At the RPBE//r²SCAN+rVV10 level, the ligand transfer F* + SnCl2 → Cl* + SnFCl, which hands Cl to a top Si atom (originally bonded to 3 O and 1 F) on (101) surface of α-cristobalite SiO2 with 4.9 F/nm² (1.63 nm² cell) (remark: not checked against measurements) shows an energy of adsorption before the reaction step (negative if bound) of 0.16 eV, a ΔE (separated reactants → separated products) of 0.75 eV, a reaction energy with products still adsorbed, relative to the separated reactants of 0.88 eV and a ΔE_des of the gaseous product of -0.13 eV. At the HSE06-D3(BJ)//r²SCAN+rVV10 level, the etch step (*Ge)2GeBr2 + HBr(g) → (*Ge)GeBr3 + *GeH (HBr breaking the Ge-Ge back bond; once the site has reacted with 1 HBr) on Ge(111) with a single hydrogen atom chemisorbed on each first-layer germanium atom (1.25 nm² cell) (remark: not checked against measurements) shows an energy change on adsorption of the intact reactant (negative if bound) of -0.33 eV and a product energy relative to the separated reactants of -0.10 eV. At the HSE06-D3(BJ)//r²SCAN+rVV10 with a ωB97M-V cluster correction level, the etch step (*N)2(*NH)SiBr + H2O(g) → (*N)2(*NH)Si(OH) + HBr(g) (H2O replacing Br) on β-Si3N4(0001) with 6.0 NH2 and 6.0 NH per nm² (1.50 nm² cell) (remark: not checked against measurements) shows an energy change on adsorption of the intact reactant (negative if bound) of -0.47 eV, a ΔE_rxn with reactants and products at infinite separation of 0.11 eV and a relative energy of the adsorbed product state (separated reactants = 0) of -0.31 eV. According to RPBE//r²SCAN+rVV10, the etch step (*Si)SiBr3 + HF(g) → *SiH + SiBr3F(g) (HF breaking the last Si-Si back bond) on Si(111), with one H on each top Si atom (1.15 nm² cell) (remark: not checked against measurements) has an energy change on adsorption of the intact reactant (negative if bound) of -0.03 eV and a ΔE_rxn with reactants and products at infinite separation of -1.46 eV.